Simulation summary

Calculations on an O atom (bonded to 2 In and 2 Zn; 3.16 Å from the defect) at an O vacancy holding one H (charge +1; as H on metal; the missing O was bonded to 1 In, 1 Ga and 1 Zn; nearest metals Zn at 2.0 Å, Ga at 2.0 Å, In at 2.5 Å, Ga at 2.7 Å and Ga at 3.1 Å) in amorphous InGaZnO4 with HSE06 on r2SCAN geometries (remark: such values missed their lab check; a learned potential made the glass; the sign means little, as η is near 1) yield an oxygen-17 quadrupolar coupling C_Q of 1.59 MHz.

With r2SCAN, we obtain for a Ga atom (bonded to 4 O; to 5 O without the defect; 3.60 Å from the defect) at interstitial H (charge -1; as a hydroxyl; nearest metals Ga at 2.4 Å, In at 2.4 Å, Zn at 2.6 Å, In at 2.8 Å and In at 3.1 Å) in amorphous phase of In-Ga-Zn-O with 10:1:1 cation stoichiometry (remark: such values missed their lab check; a learned potential made the glass; metals trap two of the electrons, and in HSE06 such forms are almost never as stable as charge +1; includes a lasting rearrangement of the glass) a C_Q(⁷¹Ga) of 22.4 MHz and a ηQ of 0.81.